a-InGaZnO₄ (cooling rate 3 K/ps), Ga atom (bonded to 4 O at 1.80 to 1.89 Å), defect-free, quenched sample 4 by HSE06 on r²SCAN geometries (remark: such values missed their lab check; a learned potential made the glass) -> ⁷¹Ga quadrupolar coupling constant C_Q -20.1 MHz